{"formula": "MgTlO6I", "sg": "P312, #149", "xc": "r2SCAN meta-GGA", "a-axis lattice constant [Å]": 5.185, "lattice parameter c [Å]": 4.689, "ρ_calc [g/cm3]": 6.868, "average nearest-neighbour interatomic distance [Å]": 1.946}
{"formula": "TiSiO4", "sg": "I41/a, #88", "xc": "r2SCAN meta-GGA", "a-axis lattice constant [Å]": 4.560, "lattice parameter c [Å]": 10.22, "ρ_calc [g/cm3]": 4.372, "average nearest-neighbour interatomic distance [Å]": 1.706}
{"formula": "1T-VS2", "sg": "P-3m1", "xc": "r2SCAN+D3(BJ)", "a-axis lattice constant [Å]": 3.247, "lattice parameter c [Å]": 5.704, "ρ_calc [g/cm3]": 3.669, "average nearest-neighbour interatomic distance [Å]": 2.352, "minimum distance from V to its nearest neighbors [Å]": 2.352, "longest V–X distance (X = first-shell neighbor) [Å]": 2.352, "observed": "a = 3.22, c = 5.75 Å"}
{"formula": "Ta7Ir", "sg": "Pm-3, #200", "xc": "r2SCAN meta-GGA", "a-axis lattice constant [Å]": 5.206, "ρ_calc [g/cm3]": 17.17, "average nearest-neighbour interatomic distance [Å]": 2.660}